DFT results

* Ti2Ga (P63/mmc), neutral Ti vacancy (14-fold site), 36-atom cell: LDA average DOS within approximately ±0.4 eV of the Fermi level 1.036 states/eV per atom
* ZnSnO3 (C2/m), (001) surface, 17.6 Å film: r²SCAN IP 7.97 eV
* HfPdSi(010) surface (Pnma, #62), slab thickness = 7.7 Å: PBEsol vacuum work function 4.42 eV
* ordered Sr0.25Ca0.75Pb3 (Im-3m, #229): PBE lattice constant a 9.966 Å
* HfTa2C3(001) surface (Immm, #71), slab thickness = 14.4 Å: r2SCAN+rVV10 average DOS within approximately ±0.2 eV of the Fermi level 0.274 states/eV per atom
* In3Al2GaSe6, 2D form: revTPSS (remark: doubtful: it includes the strain energy of another functional's geometry) ΔE_mix vs. isostructural 2D InGaSe2 and 2D InAlSe2 -8.457 meV atom⁻¹
* ordered Rb0.75Na0.25MgF3 (Im-3m, #229): PBE ΔHf -3.24 eV atom⁻¹
* kyanite (Al2SiO5) (P-1, #2), Ga-on-Si substitution (site 2 of 2), on 1 of 4 sublattice sites: r²SCAN lattice constant a 5.606 Å, lattice constant b 7.173 Å, c 7.930 Å, average nearest-neighbor distance at the 4-coordinate dopant site 1.825 Å, volume change per atom 2.158 %
* Al5InN6 (C2/m): PBEsol lattice constant a 5.107 Å, lattice constant b 8.855 Å, c 5.099 Å, volumetric mass density 5.099 g/cm³, mean NN distance 2.002 Å, avg. distance from In to its 6 NNs 2.193 Å
* TiSnSe4(110) surface (Imma, #74), slab thickness = 10.4 Å: PBEsol electron affinity 5.26 eV
* rock-salt CsF(110) surface, slab thickness = 6.3 Å: PBEsol mean NN distance 2.893 Å, vertical distance between the film's topmost and bottommost nuclei 4.047 Å, smallest interatomic separation 2.868 Å
* WNbO4 (Cmmm, #65): PBE average DOS within approximately ±0.2 eV of the Fermi level 0.478 states/eV per atom
* rucklidgeite (PbBi2Te4) (R-3m): rev-vdW-DF2 volume per atom 34.7 Å³ per atom
* ZrN (P6_3/mmc, #194), P-on-N substitution, dopant: P, 25%: PBE lattice constant a 3.272 Å, c 6.056 Å, average nearest-neighbor distance at the 6-coordinate dopant site 2.604 Å, volume change per atom 11.28 %
* IrWO5 (Amm2, #38): PBE (remark: doubtful: it includes the strain energy of another functional's geometry) ΔHf -1.37 eV atom⁻¹
* Ge2NCl (Pmn2_1, #31), 2D form, 2 layers thick: HSE06@PBE IP 5.72 eV